## ruthenium impurity at the Σ5 (310)[001] symmetric tilt boundary in fcc copper, replacing Cu, 4.95 solute atoms per nm²
r²SCAN results
remark: the functionals differ on the solute's moment
local magnetic moment on the Ru solute: 0.99 Bohr magnetons